amorphous Si₂N₂O with NH₂, OH and NH surface densities of 1.7, 3.4 and 3.4 nm⁻², respectively, etch step (*O)SiF3 + HCl(g) → *OH + SiClF3(g) (HCl breaking the last Si-O back bond; once the site has reacted with 2 HF; the site also has a dative bond to *NH2), at the Si coordinated before reaction to three F (1.64, 1.64, 1.67 Å), one N (1.75 Å) and one O (1.77 Å), the 1.77 Å bond breaking, 1.18 nm² cell / HSE06-D3(BJ)//r2SCAN+rVV10 (remark: not checked against measurements; includes a rearrangement after desorption; its edge-sharing tetrahedra may be unusually reactive; one patch of a glass that a learned potential made; one site of one small amorphous model; the by-product is still bonded; the reference surface relaxed to a lower form; the surface is metastable, as it has a lower form) / energy required to desorb the volatile reaction product: -0.14 eV
Si absorbed interstitially just under the Al-terminated Al₃Ti(110) surface, 1.4 Si nm⁻², minimum-energy site for 2.15 Å ≤ depth ≤ 5 Å / rev-vdW-DF2 (remark: metastable, as a structure with a displaced host atom lies over 1 eV lower) / largest atomic displacement in the host lattice: 1.11 Å / strain energy in the host matrix: 2.77 eV
an Al vacancy near the interface of SiO2 on the polar faces of Al0.25Ga0.75N, 1.4 Å into the Al0.25Ga0.75N from interface 2, the N face, (000-1), of Al0.25Ga0.75N against SiO2, at a site bonded to 4 N / DFT (r2SCAN) (remark: one site in one model; the defect moves or rebonds away from this site; includes a wider rearrangement of the stack; the same calculation in HSE06 missed its lab check) / effective electron correlation energy, U_eff, of the defect in charge state 0: -0.48 eV / effective electron correlation energy, U_eff, of the defect in charge state -1: 0.64 eV
orthorhombic Sb2Se3 [Pnma], interstitial C, with the pure elements as reservoirs / r2SCAN+rVV10 with HSE06 band edges (remark: a lower state may be missing; not checked against measurements) / midgap formation energy: 3.18 eV / favoured charge state with the Fermi energy at the middle of the band gap: -2 e
thermal ALD of iridium on (100)-oriented iridium by sequential exposure to Ir(C₂H₄)₂(acetylacetonate) and N₂H₄, doses: 10 Pa for 2 s then 100 Pa for 10 s, with 5 s purges, acac: acetylacetonate / a mean-field microkinetic model on optB88-vdW//rev-vdW-DF2 (worse than guessing on published processes) (remark: this model missed its lab check; the precursor already loosens a ligand as it lands; the model has no sink for the precursor's carbon, so any that stays limits growth; saturation is unsure, as dense layers rebuild the surface) / lower bound of the atomic layer deposition temperature window, scanned over 50–400 °C: 325 °C
A-type lanthanum oxide, Si-on-La substitution next to an Al-on-La substitution, minimum-energy configuration at every charge state / DD-r2SCAN (remark: depends on the cell's size; not checked against measurements) / lowest of the three principal elastic dipole components, charge -1, Fermi level pinned to the VBM (positive = lattice dilation): -9.2 eV / elastic dipole tensor, middle principal component, q = -1, E_F at VBM, positive if the defect expands the lattice: -1.7 eV / largest eigenvalue of the defect force-dipole tensor at charge -1, with the Fermi level at the valence band edge (positive when the defect expands the lattice): 5.5 eV
wurtzite aluminum nitride, N-on-Al antisite, charge +1, Cs symmetry, atom: the defect's N, with 3 N as neighbours / DFT (r2SCAN) / largest wavenumber from the one-atom partial Hessian (rest of the lattice frozen): 664 cm^-1 / single-atom vibrational frequency along the axis of intermediate stiffness with all other atoms frozen: 651 cm^-1 / Einstein wavenumber along the softest principal axis (all other atoms fixed): 464 cm^-1
PtAl2 [Fm-3m], I trapped at a vacancy of Pt, I next to 8 Al / DFT (r2SCAN) / I vibrational energy ħω (lowest of three modes, frozen host lattice): 13 meV / second-lowest of the three local vibrational mode energies of I (host atoms fixed): 13 meV / vibrational quantum hν of I in a rigid host (stiffest of three modes): 13 meV
monoclinic ZrO2 [P21/c], Hg on Zr's site, charge -1, spin 1/2, about C1 symmetry, nucleus: Zr with 7 O at 2.01 to 2.33 Å, 4.67 Å from the atom with the most spin / r2SCAN on HSE06 geometries (remark: this charge is never the stable one; the isotropic part lacks core polarization; in a test radical the isotropic part was over 25% off the all-electron value) / axial hyperfine parameter b of ⁹¹Zr (defined by A∥ = a + 2b): -2.68 MHz
amorphous In-Ga-Zn oxide (In:Ga:Zn = 1:2:1), In atom (with a share of the trapped electrons; neighbours O at 2.15, 2.17, 2.25 and 2.30 Å; nearest metal Ga at 2.76 Å; 2.13 Å from the defect) at an O vacancy with one H 3.9 Å away (charge -1; as H on metal; the missing O was bonded to 2 Ga and 1 Zn; the metals nearest to the vacant site are Ga at 1.3 Å, Ga at 2.1 Å, In at 2.1 Å, Ga at 3.3 Å and Ga at 3.4 Å) / DFT (r2SCAN) (remark: not checked against measurements; a learned potential made the glass; metals trap two of the electrons, and in HSE06 such forms are almost never as stable as charge +1; without the cell's charged background, about 0.2 eV higher per unit of positive charge; with the core hole its sign may differ) / initial-state In 1s core-level binding energy shift relative to the In average in the defect-free film: 0.14 eV / In 1s binding energy shift without final-state effects, relative to the same atom in the absence of the defect: -0.19 eV
bimolecular gas-phase addition step HF + MoO₂Cl₂ → MoO(OH)Cl₂F / ωB97X-D3(BJ) / ΔS_r(T = 298 K, P = 1 bar): -134.8 J/(mol K) / ZPE contribution to the enthalpy of reaction: 8.6 kJ/mol
m-hafnium oxide, interstitial N next to a Nb-on-Hf substitution, charge -1, spin 1/2, about C1 symmetry, nucleus: Hf with 7 O at 2.05 to 2.24 Å, 4.09 Å from the atom with the most spin / PBEsol on HSE06 geometries (remark: hardly checked against measurements for such a metal; this charge is never the stable one; the isotropic part lacks core polarization) / A_iso(¹⁷⁷Hf): 7.38 MHz / ¹⁷⁷Hf anisotropic hyperfine parameter b (A∥ = a + 2b): 0.70 MHz
gaseous AlH2(OEt), name: ethoxodihydridoaluminium / binary-encounter-Bethe (BEB) theory on G0W0 levels//ωB97X-D3(BJ) (remark: this method missed its lab check) / maximum of the total ionization cross section σ_ion(E) for electron collisions: 11.3 Å²
sapphire (alumina), Si-on-Al substitution next to a Mg-on-Al substitution, minimum-energy configuration at every charge state / hybrid DFT (HSE06) (remark: not checked against measurements) / formation energy change ΔE_form of the defect in charge state 0 for a -1.5% hydrostatic change in cell volume: 21 meV / formation energy change ΔE_form of the defect in charge state 0 for a +1.5% hydrostatic change in cell volume: -23 meV / change in defect formation energy at -2% biaxial strain in the (001) plane for charge state 0: 36 meV / change in defect formation energy at +2% biaxial strain in the (001) plane for charge state 0: -49 meV / formation enthalpy change of the defect in charge state 0 with uniaxial loading along [100] to -1% strain, preferred orientation: 6 meV / formation enthalpy change of the defect in charge state 0 with uniaxial loading along [100] to +1% strain, preferred orientation: -9 meV
2×1-reconstructed Si₀.₅Ge₀.₅(100) surface, one Cl per dimer atom, etch step (*Si)GeCl3 + Cl(g) → *Si• + GeCl4(g) (Cl• breaking the last Ge-Si back bond, from the Ge side; once the site has reacted with 2 Cl2), initial first coordination shell of one Ge: Cl at 2.17, 2.17, 2.17 Å and Si at 2.52 Å, in-plane cell area 1.22 nm² / HSE06-D3(BJ)//r2SCAN+rVV10 (remark: this method missed its lab check on barriers; includes the strain of a crowded layer; one random arrangement of the alloy; semilocal DFT tends to lower or remove radicals' barriers) / activation barrier relative to the adsorbed state: 0.46 eV / overall activation barrier including product desorption (maximum energy increase from any state to a subsequent one): 0.46 eV
NiAl(110)/O-terminated α-quartz SiO₂(0001) coincidence interface with W substituted on Ni sites, optimal segregation site, A = 1.74 nm² per solute, coincidence lattice of 15:8 surface meshes, azimuthal rotation 30°, SiO₂ strained by 2.9% and 0.8% / DFT (r2SCAN) (remark: an idealized interface, with no sites tried inside the SiO2; the partner has distorted) / nearest O neighbour distance from the W solute: 2.11 Å / nearest Ni neighbour distance from the W solute: 2.39 Å / nearest Al neighbour distance from the W solute: 2.58 Å / q_Bader of the W solute: -0.89 e / m_Hirshfeld of the W solute: 0.00 Bohr magnetons / V_Vor(W solute): 13.4 Å³
SiO₂(101) (α-cristobalite, 4.9 single silanols/nm²), band of the bend of OH bonded to Hf and Si (one mode per cell) at the reacting site before the step O-HfCl3* + H → O-HfCl2* + HCl (earlier: HfCl4 binds at O-H and loses Cl as HCl), supercell cross-section 1.6 nm² / DFT (PBEsol) (remark: not checked against measurements) / integrated IR absorption intensity per cell, polarised along the surface normal: 100 km/mol
reactant complex of the gas-phase ligand exchange Sn(N(CH3)2)4 + Al(CH3)3 → Sn(N(CH3)2)3(CH3) + Al(N(CH3)2)(CH3)2, 2S+1 = 1 / PBE0-D3(BJ)//ωB97X-D3(BJ) (remark: not checked against measurements) / 298 K enthalpy referenced to the isolated reactants: -107.2 kJ/mol
bilayer of α-In2Se3-type Al2Se3 (fourfold side down) in AbBcA BcCaB stacking, atomic planes listed from the bottom, A/B/C for anions and a/b/c for cations / rev-vdW-DF2 (remark: not checked against measurements; rough, as the gap is nearly or fully closed; sensitive to the choice of valence shells) / spacing of the atomic planes bounding the van der Waals gap: 3.224 Å
In-Ga-Zn oxide (amorphous, 4:1:1 metal atomic ratio), Zn atom (bonded to 5 O; 2.45 Å from the defect) at interstitial H (charge -1; as a hydroxyl; nearest metals Zn at 2.5 Å, In at 2.5 Å, In at 2.7 Å, In at 2.8 Å and In at 3.0 Å) / LAK on r2SCAN geometries (remark: such values missed their lab check; a learned potential made the glass; metals trap two of the electrons, and in HSE06 such forms are almost never as stable as charge +1; includes a lasting rearrangement of the glass) / ⁶⁷Zn quadrupolar coupling constant C_Q: 18.7 MHz
α-Ga₂O₃ (R-3c) with Hf at 6.25% of the Ga positions and a dopant density of 2.6 × 10²¹ /cm³, regularly spaced neutral dopants, constrained to the pristine r2SCAN cell, no SO coupling / LAK on r2SCAN geometries (remark: the same calculation in HSE06 missed its lab check) / optical effective mass of the undoped host in the rigid-band approximation at the same electron concentration: 0.533 m0 / unscreened plasmon energy of the undoped host at matched electron density in the rigid-band approximation (RBA): 2.59 eV
surface reaction CH₃OH(ads) → CH₃O(ads) + H(ads) on Cp-covered Rh(111) (1.9 Cp nm⁻²), cell cross-section 1.57 nm^2 / r2SCAN+rVV10//rev-vdW-DF2 (remark: the same calculation in rev-vdW-DF2 missed its lab check on clean surfaces' barriers; the slab's lower magnetic state isn't used; it binds differently on the clean surface; the clean surface's cell may differ in width) / change in apparent activation energy relative to the clean surface, both measured from the gas phase: -0.03 eV
4H-silicon carbide, Be-on-Si substitution next to an Al-on-Si substitution, 4H polytype, charge -1, spin 1, on the hexagonal site of Si and the hexagonal site of Si, about C1 symmetry, nucleus: C with 3 Si at 1.86 to 1.87 Å, with the most spin / r2SCAN on HSE06 geometries (remark: the ground state is unsure; in a test radical the isotropic part was over 25% off the all-electron value) / isotropic ¹³C hyperfine coupling constant: 45.0 MHz / b(¹³C) (where A∥ = a + 2b): 22.6 MHz
cubic indium phosphide [F-43m], P vacancy next to a N-on-P substitution, charge 0, spin 1/2, about C1 symmetry, nucleus: In with 1 N at 2.25 Å and 2 P at 2.64 Å, with the most spin / PBEsol on HSE06 geometries (remark: this charge is never the stable one; the isotropic part lacks core polarization) / isotropic part of the ¹¹⁵In hyperfine interaction: 2932 MHz / anisotropic ¹¹⁵In hyperfine interaction constant b (A∥ = a + 2b): 61.8 MHz
gas-phase reaction Mo(CO)5 + Si(OH)3(Si(OH)3) → Mo(Si(OH)3)2(CO)5, second reactant: a molecular model of an oxygen vacancy, which is an Si-Si bond; surface modeled: silica / ωB97X-D3(BJ) / Hirshfeld atomic charge on molybdenum in reactant 1: 0.27 e / second-reactant Si-Si bond length for the bond that reacts: 2.32 Å / Mayer bond order for the Si-Si bond of the second reactant that undergoes reaction: 0.88 / partial atomic charge (Hirshfeld) on the reacting silicon of the second reactant: 0.42 e
anatase (titanium dioxide), Cu-on-Ti substitution, total spin moment of 2 μB in the -1 charge state and 1 μB in the -2 charge state / DFT (r2SCAN) (remark: the carrier changes its orbital on the way; the host also self-traps holes; from an extrapolated curve; such barriers missed their lab check, and real ones can be far lower) / classical hole capture barrier at charge -2 from the configuration coordinate diagram: 0.07 eV
fluorinated bixbyite Y₂O₃(111) with a bridging fluorine density of 3.1 × 10¹⁴ cm⁻², surface Y atom (bonded to 5 O and F, and to O of the adsorbate; 1.2 Å below the adsorbate-free surface's top heavy atom) beside reacted MoO2Cl2 (split into ClMoO2 (on O and Y) and Cl (on Y)), coverage = 0.52/nm2 / r2SCAN ΔSCF on r2SCAN+rVV10 geometries (remark: its lab check passed, but had no case like this; other products may be lower; less sure for a transition metal in a compound) / Y 3d5/2 chemical shift referenced to the substrate's own Y 3d5/2 line: 0.73 eV / ΔBE_initial(Y 3d5/2) vs. substrate peak: 0.69 eV / final-state contribution to the Y 3d5/2 core-level shift relative to the substrate peak: 0.04 eV
acac ligand detachment from Ru(acac)3* to give Ru(acac)2* + acac* on Ru(0001) with O preadsorbed at 5.0 × 10¹⁴ atoms/cm², 1.59 nm² cell, acac: acetylacetonate / r2SCAN+rVV10//rev-vdW-DF2 (remark: the same calculation in rev-vdW-DF2 missed its lab check on clean surfaces' barriers; the barrier may be far too high, as the path may not begin at the reactant's lowest pose; DFT didn't follow the whole path; the clean surface's value is doubtful) / change in apparent activation energy relative to the clean surface, both measured from the gas phase: 1.44 eV
C2/m β-Ga₂O₃ as a free-standing (100) film of 6 cation layers, 2×1 surface cell of 35 Å² with 1 Sc on Ga sites in the second cation layer from the surface, unterminated, Miller indices referred to a 12.2 × 3.0 × 5.8 Å cell / one-shot HSE06 on r2SCAN+rVV10 orbitals and geometries (remark: not checked against measurements; the k-mesh can miss a band edge) / IE (dopant-side face): 8.01 eV / IP (far surface): 8.18 eV / electron affinity E_ea of the film face nearer the dopant atoms: 3.94 eV / EA (far face): 4.11 eV / calculated bandgap energy (counting any surface states): 4.07 eV
WF₆(a) → WF₅(a) + F(a) on Si-terminated t-WSi₂(112) predosed to a coverage of 18.5 W atoms/nm², cell cross-section 1.24 nm^2 / r2SCAN+rVV10//rev-vdW-DF2 (remark: the same calculation in rev-vdW-DF2 missed its lab check on clean surfaces' barriers; the layer is metastable; only an estimate, as no saddle converged; it binds differently on the clean surface; the clean surface's value is doubtful) / change in apparent activation energy relative to the clean surface, both measured from the gas phase: -4.26 eV
a free-standing (10-10) film of 3 cation layers cut from α (corundum, R-3c) Ga2O3, indexed on a 5.0 × 5.0 × 13.4 Å cell, bare / r2SCAN+rVV10 (remark: not checked against measurements; the film left that phase as it relaxed, and what it became depends on the search) / excess stress per surface in the direction of the 4.99 Å cell edge (positive values tensile): 0.11 N/m / excess stress per surface transverse to the 4.99 Å cell edge (positive values tensile): 0.66 N/m / magnitude of the excess shear stress per face along the 4.99 Å cell edge: 0.02 N/m
a (101) superlattice of rutile TiO2 and ZrO2, 1 and 3 cation planes in turn, stress-free, space group Pc / DD-PBE0 on r2SCAN+rVV10 geometries (remark: not checked against measurements) / calculated bandgap energy: 4.35 eV